DFT results

With r²SCAN+rVV10, we obtain for tetradymite-type Sb2Te2Se (space group R-3m) an average on-site force constant of Sb of 73 N/m, an average on-site force constant of Te of 74 N/m and an average on-site force constant of Se of 57 N/m.